DFT results

crystal, space group, system, theory, remark, result
gallium mononitride, "P6₃mc, no. 186", "ordered substitutional alloy with Be occupying 1/8 of the Ga sites, wurtzite, charge-neutral Ga₇BeN₈ supercell, space group P3m1, uniaxial tension along [0001], other stress components relaxed", RPBE, not checked against measurements; earlier instabilities weren't tested; the crystal gives way abruptly, ideal tensile strength (first peak of the true stress) 20.4 GPa; engineering tensile strain at the peak stress 8.4 %
"NH₂/NH-terminated amorphous Si₃N₄ (4.3 NH₂/nm², 4.3 NH/nm²)", -, "reaction N-H* + SiCl4 → N-SiCl3* + HCl, 1.16 nm² supercell", rev-vdW-DF2//r²SCAN+rVV10, not checked against measurements; its edge-sharing tetrahedra may be unusually reactive; one patch of a glass that a learned potential made; the adsorbed by-product has given its proton to another atom; the slab has a lower form, reaction energy (from the separated reactants to the adsorbed products) -1.75 eV; desorption energy of the gaseous product 1.26 eV
Al1 Sc1, "Pm-3m, no. 221", Al-rich by 0.2 at.%, PBEsol + dilute-defect thermodynamics, the same calculation in r2SCAN missed its lab check on diffusion in compounds, "effective activation energy at 300 °C of diffusion by the Al vacancy, formation plus migration 3.58 eV; effective activation energy at 300 °C of diffusion by the Sc vacancy, formation plus migration 1.87 eV; effective activation energy at 300 °C of diffusion by the Al antisite-vacancy pair, formation plus migration 1.69 eV; effective activation energy at 300 °C of diffusion by the Sc antisite-vacancy pair, formation plus migration 5.24 eV; effective activation energy at 300 °C of diffusion by the divacancy, formation plus migration 3.08 eV; effective activation energy at 300 °C of diffusion by the Al interstitial, formation plus migration 3.67 eV"
molybdenum monocarbide, "P-6m2, no. 187", "Mo vacancy diffusion, self-diffusion, chemical potentials bounded by the elemental phases or spontaneous vacancy formation, competing compounds not considered", PBEsol on r²SCAN geometries, the same calculation in r2SCAN missed its lab check; diffusion in real samples may be far faster, activation energy of diffusion with equilibrium vacancies (Mo-rich) 9.53 eV; activation energy of diffusion with equilibrium vacancies (C-rich) 9.08 eV
amorphous SiO2 with 4.1 OH per nm², -, "reaction [C2H3O2]* + Hf(NMe2)4 → NMe2* + [C2H3O2]Hf(NMe2)3 (Hf(NMe2)4 = tetrakis(dimethylamido)hafnium) at a full inhibitor layer of acetic acid (bound by AcOH + OH* → C2H3O2* + H2O; 3.4 per nm²), less one molecule per cell,, 1.45 nm² cell", r²SCAN+rVV10, an unconfirmed saddle; one patch of a glass that a learned potential made; the slab has a lower form, Bader charge of the reacting Si atom at the transition state 3.27 e; Bader charge of the reacting O atom at the transition state -1.32 e; Bader charge of the reacting Hf atom at the transition state 2.49 e; Bader charge of the reacting N atom at the transition state -1.51 e
arsenic(III) selenide, "C2/m, no. 12", C interstitial (Cᵢ), r²SCAN+rVV10 with HSE06 band edges, a lower state may be missing; this method missed its lab check on levels, zero phonon line (hole capture at charge +1) 0.68 eV; relaxation energy (hole capture at charge +1) 0.47 eV
InGaZnO₄ in the amorphous phase, -, "Zn atom (neighbours O at 1.93, 1.97, 2.13 and 2.26 Å; nearest metal Ga at 2.73 Å; 1.88 Å from the defect) at an O vacancy (charge +1; the missing O was bonded to 1 In, 1 Ga and 1 Zn; nearest metals Zn at 1.9 Å, Ga at 2.0 Å, In at 2.6 Å, Ga at 2.6 Å and In at 2.9 Å)", LAK on r²SCAN geometries, not checked against measurements; a learned potential made the glass; it may ionize in a larger cell; the isotropic part lacks core polarization; this form is never the stable one in HSE06, isotropic ⁶⁷Zn hyperfine coupling 67.9 MHz; principal ⁶⁷Zn hyperfine value (smallest in size) 60.1 MHz; principal ⁶⁷Zn hyperfine value (middle in size) 61.1 MHz; principal ⁶⁷Zn hyperfine value (largest in size) 82.6 MHz
N_Si point defect in suspended monolayer MoSi₂N₄, -, -, r²SCAN+rVV10, not checked against measurements, formation energy when neutral (from N2 gas and diamond-structure Si) 9.46 eV
CH3 adsorbed on Ir(111) precovered with 7.8 CH3 per nm², -, 1.03 nm² cell, RPBE//rev-vdW-DF2, the same calculation in rev-vdW-DF2 missed its lab check on clean surfaces, adsorption energy (negative if bound) -0.15 eV; change in adsorption energy from the clean surface (positive if weaker) 1.53 eV
a-InGaZnO (In:Ga:Zn = 4:2:3), -, "O atom (bonded to 2 In and 2 Zn; 2.80 Å from the defect) at an O vacancy (charge 0; the missing O was bonded to 1 In, 1 Ga and 1 Zn; nearest metals In at 1.4 Å, Zn at 1.9 Å, Zn at 2.7 Å, Ga at 3.1 Å and In at 3.4 Å)", LAK on r²SCAN geometries, such values missed their lab check; a learned potential made the glass, quadrupole coupling C_Q of ¹⁷O 2.17 MHz
MoO₂Cl₂ adsorbate on monoclinic HfO₂(001) bearing 7.6 bridging F per nm² from fluorination, -, "non-dissociative adsorption, θ = 0.95 nm⁻²", rev-vdW-DF2//r²SCAN+rVV10, "not checked against measurements; partly dissociated, with a bond stretched by over 18%; one of several forms of this termination; the surface is metastable, as it has a lower form", adsorption energy (negative if bound) -1.77 eV
the reaction Ti(N(CH3)2)(NH2)* → Ti(N(CH3)2)* + NH2* on N/Ti-terminated TiN(100), -, -, harmonic transition-state theory on optB88-vdW//rev-vdW-DF2, the same calculation in rev-vdW-DF2 missed its lab check on barriers; the saddle has no imaginary mode on a rigid slab, "log10 of the forward rate constant in s⁻¹ (200 °C) -9.3; log10 of the forward rate constant in s⁻¹ (300 °C) -5.5; log10 of the forward rate constant in s⁻¹ (400 °C) -2.8; log10 of the backward rate constant in s⁻¹ (300 °C, per site at unit coverages) 10.3"